Calculated properties

With HSE06 ΔSCF on r2SCAN+rVV10 geometries, we obtain for a surface Ti atom (bonded to 5 O, and to O of the adsorbate; 1.5 Å below the adsorbate-free surface's top heavy atom) beside the adsorbed product of the step O-TiBr3* + H2O → O-TiBr2(OH)* + HBr (earlier: TiBr4 binds at O-H and loses Br as HBr) on hydroxylated anatase TiO2 (001) facet with 4.7 singly coordinated OH groups per nm² (θ = 0.78 nm⁻²) (remark: its lab check passed, but had no case like this; the real surface's full reconstruction is left out; its calibration, in a metal, may not carry over; the product may have lower forms; less sure, as electrons probably drifted into a level that the hole pulls down; less sure for a transition metal in a compound) a BE(Ti 2p3/2) relative to E_vac of the surface prior to adsorption (single-line experimental calibration) of 463.91 eV.
With r2SCAN ΔSCF on r2SCAN+rVV10 geometries, we obtain for a surface Ti atom (bonded to H and 9 Ti; level with the adsorbate-free surface's top heavy atom; one of 2 alike) beside the adsorbed product of the step H2O → OH* + H* (H2O dissociates at a bond to H) on bare Ti(0001) (coverage 0.84 per nm²) (remark: its lab check passed, but had no case like this; the product may have lower forms) a Ti 2p3/2 binding energy (referenced to the Fermi level, calibrated to one measured line) of 453.73 eV, a Ti 2p3/2 binding energy shift relative to the substrate peak of 0.00 eV, an initial-state component of the Ti 2p3/2 binding energy shift with respect to the substrate line of 0.15 eV and a final-state component of the Ti 2p3/2 CLS (referenced to the substrate line) of -0.15 eV.